formula, symmetry, case, theory, remark, result
amorphous SiO₂ with 4.1 OH/nm², -, "reaction [C2H2N3]* + MoO2Cl2 → Cl* + [C2H2N3]MoO2Cl at a full inhibitor layer of 1,2,4-triazole (bound by triazole + OH* → C2H2N3* + H2O; 3.4 per nm²), less one molecule per cell,, surface cell area 1.45 nm²", r2SCAN+rVV10, one patch of a glass that a learned potential made; the slab has a lower form, r‡(Mo–N) for the reacting atoms 3.01 angstrom; r‡(Cl–Si) for the reacting atoms 2.05 angstrom; r‡(Mo–Cl) for the reacting atoms 3.04 angstrom; r‡(N–Si) for the reacting atoms 2.81 angstrom
the gas-phase dissociative ionization e⁻ + Ga(tBu)3 → Ga(tBu)2⁺ + tBu + 2 e⁻, -, -, ωB97M-V//ωB97X-D3(BJ), not checked against measurements, thermochemical reaction threshold ΔE(0 K) 8.12 eV
single Mo atom on freestanding pristine monolayer GaSe, -, -, r2SCAN+rVV10, not checked against measurements; the top is a crossing of two electronic states; assumes that the spin changes freely, ΔE‡ for passage through the sheet from the most stable site 2.64 eV
gaseous HBr, -, name: hydrogen bromide, r2SCAN-D4//ωB97X-D3(BJ), not checked against measurements, adiabatic ionization potential 11.54 eV
ZrN (zirconium nitride), No. 225, "random distribution of Cl on the N sublattice, c = 12.0/100 per lattice site, or 24% relative to N sites only", DFT-PBEsol, -, ρ 6.94 g/cc; volume change relative to the perfect crystal with the same number of lattice sites (uncertainty at least 0.5 percentage points) 11.8 %
Σ3 [11̄0] tilt ATGB in fcc Al with (110) and (114) terminating planes, -, -, DFT-PBEsol, the same calculation in r2SCAN missed its lab check, grain boundary energy 0.296 J/m^2
Al7BN8, Cm, "Ti on B's site, an ordered alloy", DFT-r2SCAN, the spin is unsure, number of singly occupied orbitals in the +1 charge state 0.0; number of singly occupied orbitals in the 0 charge state 1; number of singly occupied orbitals in the -1 charge state 2; Ti local moment for q = 0 (PAW sphere) 0.84 μ_B; Ti local moment for q = -1 (PAW sphere) 1.52 μ_B
reaction Ru(CH2CHCHCH2)(PhEt)(g) → Ru(s) + 8 C(s) + 4 CH4(g), -, PhEt: ethylbenzene, r2SCAN+rVV10//rev-vdW-DF2, "this method missed its lab check, putting depositions too far uphill", "reaction energy without zero-point or thermal corrections -5.33 eV; free energy of reaction, ΔGr, at 200 °C and a partial pressure of 1 bar for each gas -7.23 eV; free energy of reaction, ΔGr, at 300 °C and a partial pressure of 1 bar for each gas -7.58 eV; free energy of reaction, ΔGr, at 400 °C and a partial pressure of 1 bar for each gas -7.92 eV"
reaction Rh(cyclo[CCHCHCHCH])(C2H4)2* → Rh(C2H4)2* + cyclo[CCHCHCHCH]* on Si-terminated MnP-type RhSi(011) (axes b < a < c), -, -, rev-vdW-DF2, this method puts whole depositions too far uphill, reaction energy with each species adsorbed separately -0.36 eV
diamond cubic Si, Fd-3m, "Ge on Si's site next to interstitial Si, charge -1, spin 1/2, about Cs symmetry, nucleus: Si with 4 Si at 2.35 to 2.47 Å and 1 Ge at 2.53 Å, 2.53 Å from the atom with the most spin, mean of 2 alike", r2SCAN on HSE06 geometries, probably depends on the cell's size; sensitive to the k-mesh, ∫(ρ↑ − ρ↓) dV over the atom's Voronoi cell 0.015 electrons
neutral Zn atom interacting with a neutral La atom in vacuum, -, "lowest-lying state found, classical elastic scattering, repulsive part of the interaction, vs. relative kinetic energy", scalar-relativistic ωB97M-V, not checked against measurements, σm at 100 eV 4.62 Å²; σm at 300 eV 2.88 Å²; σm at 1000 eV 1.63 Å²; σm at 3000 eV 0.863 Å²
nitrided GeO₂ film on the Ge(001) substrate, -, O atom (bonded to 2 Ge at 1.76 to 1.79 Å with an angle of 126°; 0.3 Å into the Ge from the interface) in a stack, r2SCAN ΔSCF on HSE06 geometries, atoms' shifts narrowly missed their lab check; one small model of the interface; includes this model's interface dipole, EB − ⟨EB⟩ for O 1s (average taken inside the amorphous GeO₂) -0.67 eV